formula, space group, system, functional, lower limit of the stable charge states [e]
Al3InP4, No. 215, "Pt-on-Al substitution, ordered phase of the alloy", r2SCAN with HSE06 band edges, -2